Computed values

crystal & space group & system & method & average electron effective mass [m_0] \\
\hline
MgAl2GeO6 & R3 & on the lattice of MgAl2SnO6 & HSE & 0.36 \\
BaAgPO4 & I-4 & - & GGA-PBEsol & 0.56 \\